Compound & Space group & Method & Heat of formation [eV/atom] \\
\hline
PtNb$_{2}$S$_{6}$ & P1 & rev-vdW-DF2 & -0.9 \\